Simulation summary

When the (100) surface of ZrNiSi2 in Pmn21 (3.8 Å film) is calculated with PBEsol, the mean distance to the closest neighbouring atom is 2.401 Å, the distance between the top and bottom atomic planes of the slab is 2.285 Å and the shortest interatomic distance is 2.281 Å. When a monoclinic Hf2Ta3(110) slab in C2/m (film thickness 8.8 Å) is calculated with LDA, the mean distance to the closest neighbouring atom is 2.693 Å, the distance between the top and bottom atomic planes of the slab is 7.369 Å and the shortest interatomic distance is 2.609 Å. When a hexagonal NbMoN2(11-20) slab in P-6m2 (film thickness 5.8 Å) is calculated with PBEsol, the mean distance to the closest neighbouring atom is 2.080 Å, the distance between the top and bottom atomic planes of the slab is 4.207 Å and the shortest interatomic distance is 2.032 Å. When the (100) surface of SiC in Ama2 (5.7 Å film) is calculated with PBEsol, the mean distance to the closest neighbouring atom is 1.694 Å, the distance between the top and bottom atomic planes of the slab is 6.128 Å and the shortest interatomic distance is 1.410 Å. We ran PBEsol on the (11-20) surface of Cd5S4Se in R3m (4.2 Å film) and found that its mean distance to the closest neighbouring atom is 2.462 Å, its distance between the top and bottom atomic planes of the slab is 2.797 Å and its shortest interatomic distance is 2.447 Å. We ran PBE+D3(BJ) on a 2D sheet of monoclinic As2Se3 in C2/m (2 monolayers) and found that its mean distance to the closest neighbouring atom is 2.531 Å, its geometric thickness (center to center of the outermost atoms) is 12.43 Å and its average spacing between neighboring layers is 6.618 Å. When a rock-salt ScN(001) slab (film thickness 11.3 Å) is calculated with PBE, the mean distance to the closest neighbouring atom is 2.204 Å, the distance between the top and bottom atomic planes of the slab is 8.919 Å and the shortest interatomic distance is 2.182 Å. We ran PBE on the (111) face of cuprite (Cu2O) (film thickness 5.0 Å) and found that its mean distance to the closest neighbouring atom is 1.859 Å, its distance between the top and bottom atomic planes of the slab is 4.042 Å and its shortest interatomic distance is 1.836 Å. We ran LDA on an orthorhombic GeSe2(010) slab in Fdd2 (film thickness 21.3 Å) and found that its mean distance to the closest neighbouring atom is 2.362 Å, its distance between the top and bottom atomic planes of the slab is 20.18 Å and its shortest interatomic distance is 2.345 Å. We ran PBEsol on a tetragonal ZrO2(100) slab in P42/nmc (film thickness 10.8 Å) and found that its mean distance to the closest neighbouring atom is 2.027 Å, its distance between the top and bottom atomic planes of the slab is 9.396 Å and its shortest interatomic distance is 1.994 Å. We ran PBEsol on a monoclinic Ru2GeSi(100) slab in P21 (film thickness 4.8 Å) and found that its mean distance to the closest neighbouring atom is 2.420 Å, its distance between the top and bottom atomic planes of the slab is 3.280 Å and its shortest interatomic distance is 2.368 Å. When a monoclinic GeSi4C(010) slab in Cm (film thickness 5.4 Å) is calculated with PBEsol, the mean distance to the closest neighbouring atom is 2.041 Å, the distance between the top and bottom atomic planes of the slab is 4.463 Å and the shortest interatomic distance is 1.808 Å. When a 2D sheet of Sc3Sb5Te12 is calculated with PBE, the mean distance to the closest neighbouring atom is 2.945 Å, the geometric thickness (center to center of the outermost atoms) is 7.413 Å, the unit cell dimension a is 8.488 Å, the unit-cell edge length b is 14.80 Å, the avg. distance from Sc to its 6 NNs is 2.981 Å and the avg. distance from Sb to its 6 NNs is 3.099 Å. When the (110) surface of rutile GeO2 in P42/mnm (15.6 Å film) is calculated with r²SCAN, the mean distance to the closest neighbouring atom is 1.851 Å, the distance between the top and bottom atomic planes of the slab is 15.00 Å and the shortest interatomic distance is 1.789 Å. We ran PBE on the (110) surface of CeS in Fm-3m (4.0 Å film) and found that its mean distance to the closest neighbouring atom is 2.751 Å, its distance between the top and bottom atomic planes of the slab is 2.222 Å and its shortest interatomic distance is 2.751 Å. When a rhombohedral In2PSb(11-20) slab in R3m (film thickness 8.8 Å) is calculated with PBEsol, the mean distance to the closest neighbouring atom is 2.605 Å, the distance between the top and bottom atomic planes of the slab is 7.694 Å and the shortest interatomic distance is 2.526 Å.